{"compound": "(111)-oriented TiN with one NH on every N site of the next growth layer", "system": "surface N atom (bonded to 3 Ti, and to Hf of the adsorbate; level with the adsorbate-free surface's top heavy atom) beside the adsorbed product of the step N-H* + HfCl4 → N-HfCl3* + HCl, surface coverage 1.08 nm⁻²", "method": "r2SCAN+rVV10", "remark": "an idealized termination; the product may have lower forms", "length of the shortest nitrogen–titanium bond [Å]": 1.98, "longest N–Ti bond length [Å]": 2.03, "N(surface)-Hf(adsorbate) bond distance [Å]": 2.11}
{"compound": "alpha-aluminum", "system": "(110)-oriented single crystal, current in the (110) plane at 90° to [1-10], completely diffuse boundary scattering at the surfaces", "method": "r2SCAN + a Boltzmann size-effect model", "thin-film resistivity at 295 K and 5 nm thickness [μΩ-cm]": 6.35, "thin-film resistivity at 295 K and 10 nm thickness [μΩ-cm]": 4.50, "thin-film resistivity at 295 K and 20 nm thickness [μΩ-cm]": 3.43}
{"compound": "low-density a-InGaZnO4 (ρ = 4.75 g/cm³)", "system": "O atom (bonded to 1 In and 2 Zn; 2.92 Å from the defect) at an O vacancy (charge 0; the missing O was bonded to 2 Ga and 1 Zn; nearest metals Zn at 1.3 Å, Ga at 1.6 Å, Ga at 1.7 Å, Ga at 3.5 Å and In at 3.8 Å)", "method": "HSE06 on r2SCAN geometries", "remark": "such values missed their lab check; a learned potential made the glass", "¹⁷O quadrupolar coupling constant C_Q [MHz]": 5.01}
{"compound": "aqueous wet-etch step in which H3PO4 breaks the Si-Br bond of Si(SiH3)3-Br (a cluster model for silicon previously etched with a halogen)", "system": "1 M etchant, 3 more waters treated explicitly, associative channel", "method": "ωB97M-V/SMD//B3LYP-D4", "remark": "this method missed its lab check; rough, as its top isn't a saddle", "gas-phase electronic contribution to ΔG‡ at 25 °C [kJ/mol]": 140.2, "continuum solvation contribution to the Gibbs energy of activation at 25 °C [kJ/mol]": -148.1, "ΔZPE‡ at 25 °C [kJ/mol]": 3.0, "thermal enthalpy term in the activation free energy at 25 °C [kJ/mol]": -1.3, "-TΔS term in the Gibbs free energy barrier at 25 °C [kJ/mol]": 55.8}
{"compound": "amorphous Al2O3 with 7.2 OH per nm²", "system": "N atom (bonded to 2 C and Mo) of intact adsorbed Mo(NMe2)4, coverage 0.90 per nm²", "method": "PBEsol ΔSCF on r2SCAN+rVV10 geometries", "remark": "its lab check passed, but had no case like this; one small patch, and a learned potential made the glass; the surface is metastable, as it has a lower form; at best metastable, as a reacted form is lower", "N 1s core-level binding energy (CLBE, from the surface's pre-adsorption vacuum level, aligned to one measured peak) [eV]": 404.14}
{"compound": "the aqueous cleavage of the Ge-S bond of GeH2(OH)-SGeH3 (a cluster model of GeS2) by OH⁻", "system": "3 further explicit waters, etchant at 1 mol/L, associative path", "method": "LC-ωPBE-D3(BJ)/SMD//B3LYP-D4", "remark": "this method missed its lab check", "reactant-complex free energy at 25 °C, referenced to the free reactants [kJ/mol]": 8.0, "ΔG at 25 °C from the separated reactants to the first transition state (Ge–O bond formation with hydrogen transfer) [kJ/mol]": 46.9, "Gibbs free energy of the intermediate (adduct) relative to the separated reactants at 25 °C [kJ/mol]": 19.9, "Gibbs free energy of the product complex relative to the separated reactants at 25 °C [kJ/mol]": -3.6}
{"compound": "a-In-Ga-Zn-O (In:Ga:Zn = 1:3:6) containing an H_i defect", "system": "charge state -1, H bonded to Zn (1.67 Å) and In (1.91 Å), closest O 2.54 Å away from H", "method": "r2SCAN", "remark": "a learned potential made the glass; this method's wavenumbers just missed their lab check", "highest-frequency H vibrational mode (harmonic) [cm⁻¹]": 1518, "Bader charge of H [e]": -0.43}
{"compound": "BCl adsorbed on Ir(111)", "method": "rev-vdW-DF2", "shortest adsorbate-to-substrate B–Ir bond distance [Å]": 2.12, "length of the B–Cl bond in the adsorbed state [Å]": 1.74}
{"compound": "Si (silicon)", "space_group": "#227", "system": "interstitial Mo at the Frank partial of interstitial type, Burgers vector 1/3⟨111⟩, line along ⟨110⟩, fault plane (111), core structure: 5/7 ring, with every atom fourfold, one defect per 15.4 Å of line", "method": "r2SCAN", "dNN(Mo) at the dislocation core, q = 0 [Å]": 2.3, "net atomic charge of Mo at the dislocation core from Löwdin population analysis, charge state 0 [e]": 0.17, "distance from the dislocation core center to the most stable site, q = 0 [Å]": 0.9, "excess Voronoi volume of its most stable site in the clean dislocation core, for charge state 0 [%]": 1.5}
{"compound": "clean (0001) surface of ruthenium", "system": "tetrakis(ethylmethylamido)hafnium adsorbed on a full inhibitor layer of butylphosphonic acid (bound by BuPO3H2 → PC4H10O3* + ½ H2; 5.7 per nm²), surface cell area 1.57 nm²", "method": "transition-state theory on r2SCAN+rVV10", "remark": "not checked against measurements; the reference layer relaxed to a lower form; with estimated vibrations", "log10(k_des/s⁻¹) for molecular desorption at 150 °C": 12.4}
{"compound": "the aqueous cleavage of the Ge-Ge bond of Ge(GeH3)(OH)2-GeH3 (a cluster model of germanium) by NH2O⁻", "system": "3 further explicit waters, etchant at 1 mol/L, associative path", "method": "ωB97M-V/SMD//B3LYP-D4", "remark": "this method missed its lab check; no saddle was found, so a constrained structure stands in for it", "ΔG_TS1 relative to the sum of the isolated reactants (Ge–O bond making, T = 25 °C) [kJ/mol]": 19.2}
{"compound": "the reaction SiH(CH3)3* → SiH(CH3)2* + CH3* on Ni(111)", "method": "optB88-vdW//rev-vdW-DF2", "remark": "not checked against measurements", "reaction energy with each species adsorbed separately [eV]": -0.81}
{"compound": "aqueous [WOF4(H2O)]", "system": "distorted octahedral, singlet", "method": "ωB97M-V/SMD//B3LYP-D4 with no outer waters", "W–F Wiberg BO": 0.71, "WBI for the terminal W–oxo bond": 1.91, "W–O(water) Wiberg bond order": 0.23}
{"compound": "α-cristobalite SiO2(101) with a single-silanol density of 4.9 nm⁻²", "system": "band of the O-H stretch of weakly hydrogen-bonded OH bonded to Si (one mode per cell) at the reacting site before the step O-H* + Hf(NEtMe)4 → O-Hf(NEtMe)3* + HNEtMe, 1.6 nm² surface cell", "method": "rev-vdW-DF2", "d_avg of the bonds involved in the stretching mode [Å]": 0.981}
{"compound": "the gas-phase dissociative electron attachment e⁻ + Si(OH)2(OMe) → Si(OH)(OMe) + OH⁻", "method": "ωB97M-V//ωB97X-D3(BJ)", "remark": "not checked against measurements", "thermochemical threshold at 0 K [eV]": 1.50}
{"compound": "monoclinic (P21/c) Hf0.5Zr0.5O2 with Al on 6.25% of the cation sites, Si on 3.12% of the cation sites and compensating vacancies on 1.56% of the O sites", "system": "stress-free, one quasi-random Zr15Hf14Al2SiO63 cell", "method": "r2SCAN+rVV10", "remark": "not checked against measurements", "Hill bulk modulus, BH [GPa]": 203, "modulus of rigidity (Hill average) [GPa]": 87}
{"compound": "gas-phase dissociation MgEt2 → MgEt + C2H5", "method": "B2GP-PLYP-D3(BJ)//ωB97X-D3(BJ)", "remark": "not checked against measurements", "bond dissociation energy at 0 K [eV]": 2.26}
{"compound": "two-atom system of uncharged Se and Pt in free space", "system": "lowest electronic state found, classical scattering, repulsive part of the potential, vs. center-of-mass energy", "method": "scalar-relativistic CCSD(T)", "remark": "not checked against measurements", "σm at 100 eV [Å²]": 4.76, "σm at 300 eV [Å²]": 3.18, "σm at 1000 eV [Å²]": 1.81, "σm at 3000 eV [Å²]": 0.999}
{"compound": "O-vacancy defect near the interface of an amorphous SiO2 film on amorphous InGaZnO4", "system": "z = 1.6 Å into a-SiO2 (z = 0 at interface 1), bonding neighbors: 2 Si, 1 Zn", "method": "HISS", "remark": "one site in one model; a metastable level in HSE06; a nearby site is lower; a lower state of another sort isn't counted; the same calculation in HSE06 missed its lab check", "thermodynamic charge-state transition energy (+1/0) measured from the valence band top of amorphous InGaZnO4 [eV]": 1.82}
{"compound": "a-HfO2 with an OH site density of 6.7 sites/nm²", "system": "tricarbonyl(trimethylenemethane)ruthenium adsorbed on a full inhibitor layer of acetylacetone (enol) (bound by Hacac + OH* → C5H7O2* + H2O; 3.3 per nm²), 1.19 nm² surface unit cell, gas-phase pressure of 10 Pa", "method": "transition-state theory on r2SCAN+rVV10", "remark": "not checked against measurements; one patch of a glass that a learned potential made; with estimated vibrations", "log10 θeq of the intact molecule at 250 °C, neglecting reactions": -9.2}
{"compound": "a-Ta2O5 with an OH site density of 4.7 sites/nm²", "system": "reaction OH* + BuSH → SBu* + H2O (BuSH = butanethiol), surface cell area 1.27 nm²", "method": "optB88-vdW//r2SCAN+rVV10", "remark": "r2SCAN+rVV10 missed its lab check on barriers; a lower path may exist; one patch of a glass that a learned potential made; the slab has a lower form", "activation barrier relative to the adsorbed state [eV]": 1.17, "ETS − E(separated reactants) [eV]": -0.23}
{"compound": "the aqueous cleavage of the Si-N bond of Si(NHSiH3)2(OH)-NHSiH3 (a cluster model of silicon nitride) by H2SO4", "system": "3 further explicit waters, etchant at 1 mol/L, its parts already together, associative path", "method": "r2SCAN-D4/SMD//B3LYP-D4", "remark": "this method missed its lab check", "free energy of the third transition state (Si-N bond breaking) with respect to the isolated reactants at 25 °C [kJ/mol]": 11.6, "Gibbs free energy of the product complex relative to the separated reactants at 25 °C [kJ/mol]": -41.0}
{"compound": "CoSi2(111) (bare, Si-Co-Si termination)", "system": "surface Si atom (bonded to 3 Co and Si, and to C of the adsorbate; level with the adsorbate-free surface's top heavy atom) beside intact adsorbed HCHO, surface coverage 0.91 nm⁻²", "method": "r2SCAN+rVV10", "length of the shortest silicon–cobalt bond [Å]": 2.28, "longest Si–Co bond length [Å]": 2.36, "r(Si-Si) [Å]": 2.57, "Si(surface)-C(adsorbate) bond distance [Å]": 1.99}
{"compound": "polar Pca2₁ phase of HfO2 with 12.5 cat.% Y and 12.5 cat.% Ta", "system": "fully relaxed at zero stress, one Hf24Y4Ta4O64 special quasirandom structure, uniform switching path that exchanges the polar and spacer layers", "method": "r2SCAN+rVV10", "remark": "another path to the same state is lower", "saddle-point volume per cation site [Å^3]": 35.59, "calculated band gap (at the transition state) [eV]": 4.6}